## 4H-SiC, S_C–Ti_Si center, 4H polytype, charge 0, spin 1, on the quasi-cubic site of C and the quasi-cubic site of Si, about C3v symmetry, nucleus: Ti with 4 C at 2.05 to 2.50 Å and 1 S at 2.31 Å, part of the defect and with the most spin
r2SCAN on HSE06 geometries results
remark: transition-metal guests' couplings missed their lab check; much of the isotropic part may be the PAW potential's error; the orbital term is left out, and may be large; in a test radical the isotropic part was over 25% off the all-electron value
⁴⁷Ti isotropic hyperfine coupling constant: 12.5 MHz

## tetragonal TiSrO3 (I4/mcm), Ag_Ti, charge -1, spin 1, about C1 symmetry, nucleus: Ti with 6 O at 1.88 to 2.04 Å, 3.94 Å from the atom with the most spin
DD-PBE0 on HSE06 geometries results
remark: hardly checked against measurements for such a metal; some of the distortion may be the host's own
⁴⁷Ti isotropic hyperfine coupling constant: -5.15 MHz
A_dip(⁴⁷Ti) (A∥ = A_iso + 2A_dip): -1.17 MHz

## rutile TiO2, Os_Ti, charge 0, spin 1, about D2h symmetry, nucleus: Ti with 6 O at 1.91 to 2.00 Å, 3.59 Å from the atom with the most spin, mean of 4 alike
DD-PBE0 on HSE06 geometries results
remark: hardly checked against measurements for such a metal
⁴⁷Ti isotropic hyperfine coupling constant: -0.43 MHz
A_dip(⁴⁷Ti) (A∥ = A_iso + 2A_dip): -0.34 MHz